According to r2SCAN, tetragonal Bi2HgTa4 in I4/mmm, #139 has a bulk modulus B_0 of 52 GPa.
At the r2SCAN+rVV10 level, Cs2WO(O2)F4 in P-1 shows a bulk modulus B_0 of 28 GPa.
According to r2SCAN, Ba27O26(O2) in I4/mmm has a bulk modulus B_0 of 75 GPa.
According to r2SCAN, TlTi6O4N4 in Pmmn has a bulk modulus B_0 of 120 GPa.
At the r2SCAN level, orthorhombic Ga4ZnPtIr5Mg in Imm2, #44 shows a bulk modulus B_0 of 224 GPa.
At the r2SCAN+rVV10 level, orthorhombic BC2N in Pmm2, #25 shows a bulk modulus B_0 of 414 GPa. In the lab, BC2N (cubic) shows a bulk modulus of 282 GPa (298 K, extrapolated to zero pressure, X-ray diffraction compression).
At the r2SCAN level, trigonal Au2CaAsTe in P3m1, #156 shows a bulk modulus B_0 of 60 GPa.
According to r2SCAN, cubic GaMn4Se8 in F-43m, #216 has a bulk modulus B_0 of 51 GPa.
At the PBEsol level, tetragonal Ga2Pd6Mg3Sb in I4/mmm, #139 shows a bulk modulus B_0 of 93 GPa.
According to r2SCAN+U+rVV10, monoclinic Mn3O8Te2 in C2, #5 has a bulk modulus B_0 of 57 GPa.
At the r2SCAN+rVV10 level, monoclinic Sn2LiNaN2 in Pm, #6 shows a bulk modulus B_0 of 56 GPa.
According to r2SCAN, orthorhombic Zn3Ir3Ni2 in Cmmm, #65 has a bulk modulus B_0 of 213 GPa.
According to r2SCAN, orthorhombic MnLiP3O9 in P2_12_12_1, #19 has a bulk modulus B_0 of 79 GPa.
According to PBEsol, orthorhombic Ag2Pd2Hf in Cmcm, #63 has a bulk modulus B_0 of 157 GPa.
At the r2SCAN level, tetragonal Pt4Pd5Cr2Mg in P4/mmm, #123 shows a bulk modulus B_0 of 182 GPa.
According to r2SCAN, Ge3Si in P-4m2 has a bulk modulus B_0 of 78 GPa.
At the r2SCAN level, Pt14CuGe in P-1 shows a bulk modulus B_0 of 255 GPa.
According to r2SCAN, monoclinic W2Ta2Sc3CsO16 in P2/c, #13 has a bulk modulus B_0 of 120 GPa.
At the r2SCAN level, Sc3C2 in C2/m shows a bulk modulus B_0 of 98 GPa.
According to r2SCAN, tetragonal HfMgLi2O4 in P-4m2, #115 has a bulk modulus B_0 of 122 GPa.
At the r2SCAN level, tetragonal TaTi3C4 in I4/mmm, #139 shows a bulk modulus B_0 of 284 GPa.
According to r2SCAN, monoclinic ScBiO4 in P2/c, #13 has a bulk modulus B_0 of 135 GPa.
According to r2SCAN+rVV10, orthorhombic VNbO5 in Pmn2_1, #31 has a bulk modulus B_0 of 135 GPa.
At the r2SCAN level, orthorhombic FeHfSi2 in Pbam, #55 shows a bulk modulus B_0 of 154 GPa.
At the r2SCAN+rVV10 level, orthorhombic Zn3AsTe2 in Cmc2_1, #36 shows a bulk modulus B_0 of 56 GPa.
At the r2SCAN level, V4S5 in C2/m shows a bulk modulus B_0 of 73 GPa.
According to r2SCAN+rVV10, rhombohedral TlPF6 in R-3, #148 has a bulk modulus B_0 of 27 GPa.
According to r2SCAN+rVV10, monoclinic AuCsTeSe2 in C2/m, #12 has a bulk modulus B_0 of 17 GPa.
At the r2SCAN level, Fe2CoGe in Cmcm shows a bulk modulus B_0 of 142 GPa.
At the r2SCAN level, orthorhombic Ni2CuSe6 in Pbca, #61 shows a bulk modulus B_0 of 76 GPa.
At the r2SCAN level, hexagonal Pd2BiTe2 in P6_3/mmc, #194 shows a bulk modulus B_0 of 39 GPa.
According to r2SCAN, monoclinic Na2Sr4O10 in C2/m, #12 has a bulk modulus B_0 of 73 GPa.